| Compound | Space group | Case | Method | Remark | Segregation energy per F atom from the bulk to the relaxed fracture surface (negative for an embrittler) [eV] | Relative change in relaxed cleavage energy compared with the pristine crystal [%] | Relaxed cleavage energy (sum over both faces) [J/m2] |
|---|---|---|---|---|---|---|---|
| copper | Fm-3m, No. 225 | cleavage through a sheet of interstitial F in the (100) plane, 3.92 F per nm² or 1 per 4 primitive cells of the plane, neutral cell, cut between atomic planes 1.79 Å apart | r2SCAN meta-GGA | not checked against measurements | -3.42 | -61.7 | 1.334 |